Calculated properties

SnHfSiO$_{6}$ in P2, monoclinic / PBEsol (remark: doubtful) / hole effective mass (harmonic mean over directions): 2.906 m_e
ZrPtS$_{2}$Se$_{2}$ in Pm, monoclinic / r2SCAN+D3(BJ) / hole effective mass (harmonic mean over directions): 0.733 m_e
ordered Mg$_{0.2}$Cd$_{0.2}$Zn$_{0.6}$Se in Imm2, orthorhombic / PBEsol / hole effective mass (harmonic mean over directions): 0.289 m_e / arithmetic mean of the Voigt and Reuss shear moduli: 21.56 GPa / modulus of elasticity (Hill average): 57.61 GPa / VRH Poisson's ratio: 0.336 / aggregate compressional wave velocity V$_{P}$: 4.184 km s⁻¹
WSSe in P-3m1, sheet, 1 layer / GLLB-SC / hole effective mass (harmonic mean over directions): 0.462 m_e
Pb$_{4}$Hf$_{2}$TiSnO$_{12}$ in Imm2, orthorhombic / SCAN / hole effective mass (harmonic mean over directions): 0.643 m_e
ordered In$_{0.5}$Ga$_{0.5}$Se in P6$_{3}$mc, hexagonal / optB86b-vdW / hole effective mass (harmonic mean over directions): 0.118 m_e
ordered InTe$_{0.5}$Se$_{0.5}$ in P6$_{3}$mc, hexagonal, two-dimensional crystal, 1-layer / rev-vdW-DF2 / hole effective mass (harmonic mean over directions): 0.222 m_e
BiSb$_{3}$Se$_{3}$Te$_{3}$ in Pm, monoclinic / revPBE+D3(BJ) (remark: doubtful: the gap is so narrow that the bands may be inverted) / hole effective mass (harmonic mean over directions): 0.216 m_e
alpha-MoTe$_{2}$, two-dimensional crystal, 1-layer / vdW-DF-cx / hole effective mass (harmonic mean over directions): 0.696 m_e
ordered NaTa$_{0.5}$Nb$_{0.5}$O$_{3}$ in R3, rhombohedral / PBE (remark: doubtful) / hole effective mass (harmonic mean over directions): 3.321 m_e
Li$_{3}$Ag$_{2}$F$_{5}$ (lithium silver fluoride) in Immm, orthorhombic / PBE (remark: doubtful) / hole effective mass (harmonic mean over directions): 4.849 m_e
ordered CsIn$_{0.5}$Al$_{0.5}$Br$_{0.5}$Cl$_{2.5}$ in I4mm, tetragonal / PBEsol (remark: doubtful) / hole effective mass (harmonic mean over directions): 0.931 m_e